At the r²SCAN+rVV10 level, K4CeTb3S8 (space group R-3m) shows a site-projected moment m(Ce), neglecting Tb-4f moments of 0.99 μB.